Simulation summary

TaHfW2N4 [No. 25], Pmm2-ordered, unlike-pair fraction 44%
functional: WC
average DOS within approximately ±0.4 eV of the Fermi level: 0.284 states/eV per atom

NbW3S8 [Pmm2]
functional: LDA
average DOS within approximately ±0.4 eV of the Fermi level: 0.225 states/eV per atom

Hf2Ti2AlN3 [No. 164], under biaxial strain of +0.75% in the (0001) plane
functional: PBEsol
average DOS within approximately ±0.4 eV of the Fermi level: 0.297 states/eV per atom
E_strained − E_unstrained: 1.767 meV per atom
avg. in-plane stress (+ = tension): 3.188 GPa

TaNb3V2C6 [No. 12], +1.6% [010] uniaxial strain
functional: r²SCAN
average DOS within approximately ±0.4 eV of the Fermi level: 0.410 states/eV per atom

TaW3Mo2N6 [No. 156], (0001) in-plane biaxial strain of +1.6%, no out-of-plane cell relaxation
functional: SCAN
average DOS within approximately ±0.4 eV of the Fermi level: 0.509 states/eV per atom

Pb3ZrNb2O9 [P4/mmm]
functional: AM05
average DOS within approximately ±0.4 eV of the Fermi level: 0.301 states/eV per atom

TlSbSTe [No. 25]
functional: LDA
remark: doubtful
average DOS within approximately ±0.4 eV of the Fermi level: 0.495 states/eV per atom

TaSi2C3 [No. 156]
functional: LDA
average DOS within approximately ±0.4 eV of the Fermi level: 0.267 states/eV per atom